First-principles data

amorphous In-Zn oxide (In:Zn = 5:1), O atom (bonded to 3 In and 1 Zn; 3.48 Å from the defect) at interstitial H (charge +1; as a hydroxyl; nearest metals Zn at 2.5 Å, In at 2.6 Å, In at 2.6 Å, In at 3.0 Å and Zn at 3.2 Å); DFT-r2SCAN (remark: such values missed their lab check; a learned potential made the glass); quadrupole coupling C_Q of ¹⁷O 1.87 MHz; field-gradient asymmetry η 0.40